Calculated properties

Compound & Space group & System & Functional & Result \\
\hline
orthorhombic Cs$_2$ZnSi (cesium zinc silicide) & Cmcm, No. 63 & (010)-oriented surface, slab thickness = 19.4 Å & vdW-DF3-opt1 & calculated VBM–CBM gap 0.00 eV \\
tetragonal Hf-Fe-Ga compound Hf$_5$Fe$_4$Ga(101) surface & P4/mmm, No. 123 & slab thickness = 9.2 Å & HSE06 hybrid DFT & average DOS within approximately ±0.2 eV of the Fermi level 0.338 states/eV per atom; spin polarisation of the electronic states near the Fermi level 8.15 %; maximum local spin moment 2.692 Bohr magnetons \\